Simulation summary

* Fe2RhCo (space group Fm-3m): MACE-MPA-0 (machine-learned potential) (remark: without LO-TO splitting) highest Γ-point phonon frequency 234 1/cm
* PbSnSTe (space group R3m): PET-MAD-S 1.6 (machine-learned potential) (remark: without LO-TO splitting) highest Γ-point phonon frequency 162 1/cm